Computed values

Crystal, System, Functional, Remark, Energy relative to AbCaB CaBcA stacking [meV per unit cell], Interlayer spacing between the facing atomic planes [Å]
a parallel bilayer of Bi2Te3 midway between AbCaB CaBcA and AbCaB AbCaB stacking, "sites lettered from the bottom, anions in capitals", optB86b-vdW, not checked against measurements; sensitive to the choice of valence shells, 60.67, 3.095